EAM (force field) run on Mo₃TaTi₂ (P3m1) finished: bulk modulus B_0 = 175 GPa
optB88-vdW run on HfTe₂ (P6₃mc), -2% isotropic strain within the (0001) plane (remark: without LO-TO splitting) finished: highest Γ-point phonon frequency = 182 cm⁻¹
TASK run on GaAuS₂ (I4̄2d) finished: orientationally averaged effective hole mass (harmonic average) = 0.425 m0
PET-MAD-S 1.6 (machine-learned potential) run on MoTi₂Ge₂ (C2/m) finished: average volume per atom = 15.9 Å^3/atom
HSE12s+SOC run on MoV₅Si₂ (P4̄m2) (remark: doubtful: the average over energy may be far from the value at the Fermi level itself, and can even change the other way) finished: average DOS within approximately ±0.2 eV of the Fermi level = 0.959 states/eV per atom
PET-OMat-S (machine-learned potential) run on L12 Co₃Ti, -1.2% isotropic strain within the (110) plane finished: lowest Γ-point phonon frequency excluding acoustic modes (imaginary reported as negative) = 189.7 cm⁻¹
DFT (r2SCAN) run on Zn₃SnMgO₅ (Imm2) finished: density ρ = 5.342 g/cc, average nearest-neighbor distance = 2.009 Å, unit-cell parameter a = 3.278 Å, b = 3.304 Å, lattice parameter c = 24.06 Å, average distance from the Sn site to its 4 nearest neighbors = 2.311 Å
SOGGA run on W₃V (Immm) finished: average volume per atom = 14.9 Å^3/atom
vdW-DF3-opt2 run on Sn₂CaS₃ (I4/mmm), +1.5% [100] uniaxial strain finished: average volume per atom = 24.1 Å^3/atom
DFT (PBEsol) run on CdBa₂Se₂F₂ (P4̄m2) finished: low-frequency dielectric constant = 12.2
DFT (r2SCAN) run on Y₄AsSbBi₂ (P2/m), in the Sc₄AsSbBi₂ lattice finished: lowest Γ-point phonon frequency excluding acoustic modes (imaginary reported as negative) = 65.89 cm⁻¹
DFT (PBEsol) run on Au₂GeSiS₄ (Fmm2) finished: average volume per atom = 20.3 Å^3/atom